r²SCAN+rVV10 gives trigonal ScKSeS (P3m1, no. 156) a volumetric mass density of 3.32 g/cc, an energy relative to competing phases of 39 meV/atom and a crystal binding energy relative to isolated atoms of 4.66 eV per atom.
r²SCAN gives cubic AlGaCo2 (Fm-3m, no. 225) a volumetric mass density of 7.74 g/cc, an energy relative to competing phases of 2 meV/atom, a crystal binding energy relative to isolated atoms of 4.33 eV per atom and a N(EF) of 0.21 per eV per atom.
r²SCAN gives rhombohedral ZnLa2O3S (R3m, no. 160) a net magnetic moment μ of 0.00 Bohr magnetons per atom.
PBE hop and exchange barriers with kinetic Monte Carlo predicts that Pd(100) homoepitaxy at 600 K and a deposition rate of 50 ML/s has a fraction of atoms incorporated into the seed layer by exchange of 0.0 %.
GGA-PBE gives the (111) face of tetragonal CuNaSe (P4/nmm, no. 129) a surface energy of 0.29 J/m^2.
r²SCAN gives rhombohedral CrErSr3O6 (R-3c, no. 167) a heat of formation of -3.15 eV per atom.
r²SCAN predicts that orthorhombic Al2La2BaSi2 (Imm2, no. 44) has a heat of formation of -0.59 eV per atom.
r²SCAN gives hR24-WB3 (R-3m, no. 166) a volumetric mass density of 9.82 g/cc, an energy relative to competing phases of -23 meV/atom, a crystal binding energy relative to isolated atoms of 6.95 eV per atom and a N(EF) of 0.09 per eV per atom.